DFT results

Crystal; Symmetry; Case; Functional; Remark; Computed Eg at a shear strain of 38.5% (highest filled to lowest empty state, 0 if the solute contributes carriers) [eV]; Computed Eg at a shear strain of 42% (highest filled to lowest empty state, 0 if the solute contributes carriers) [eV]; Computed Eg at a shear strain of 45.5% (highest filled to lowest empty state, 0 if the solute contributes carriers) [eV]
Si; Fd-3m, cubic; ordered alloy formed by replacing 1 out of every 32 Si atoms with As, charge-neutral Si₃₁As cell with I-43m symmetry, sheared on the (111) plane in the [11-2] direction, remaining stresses relaxed to zero; r2SCAN; on a k-mesh that may miss the band edges; 0.00; 0.00; 0.00